First-principles data

1. Ru2Ni3 (space group C2/m): DFT (r2SCAN) (remark: doubtful) frequency of the highest optical mode at Γ in the computed cell 279.0 cm⁻¹
2. ScHfMo4 (space group F-43m): HISS bulk modulus 200 GPa
3. KHf2N3 (space group P-3m1): DFT (PBEsol) lowest q = 0 optical phonon frequency ν_opt (minus sign if imaginary) 70.87 cm⁻¹, average ε∞ 7.213, orientationally averaged refractive index in the long-wavelength limit 2.686, birefringence Δn (ne − no) -0.639
4. In2AlPAs2 (space group P3m1): PET-MAD-S 1.6 (machine-learned potential) bulk modulus 64 GPa
5. Rb2SnHg2Te4 (space group C2/m): DFT (PBEsol) E_f -0.5 eV per atom
6. Sr2CuO4 (space group I4/mmm), at 8 GPa: DFT (r2SCAN) (remark: without LO-TO splitting) top zone-centre optical mode 631 cm⁻¹
7. LiGaSe2 (space group I-42d): DFT (PBEsol) hole effective mass (harmonic mean over directions) 0.430 mₑ, G_Hill 17.07 GPa, Young's modulus (Voigt–Reuss–Hill average) 44.63 GPa, elastic stiffness coefficient c11 54.11 GPa, elastic stiffness coefficient c12 25.57 GPa, elastic stiffness coefficient c13 34.08 GPa
8. ordered TaAl1.5In0.5 (space group Fmmm): DFT (r2SCAN) lowest q = 0 optical phonon frequency ν_opt (minus sign if imaginary) 45.41 cm⁻¹
9. RuPdAlGa (space group Pmmm): HISS D(E) averaged from about 0.2 eV below to about 0.2 eV above EF 0.139 states/eV per atom
10. ordered AuAl0.5Ga0.5S2 (space group I-4): DFT (r2SCAN) E_f -0.6 eV per atom
11. NaTlS5 (space group Cm): HLE16 average ε∞ 3.884, orientationally averaged refractive index in the long-wavelength limit 1.971
12. kesterite Cu2ZnSnS4, uniaxial strain ε = -3% along [001]: vdW-DF2 strain energy 2.678 meV per atom, uniaxial tensile stress (negative in compression) -1.215 GPa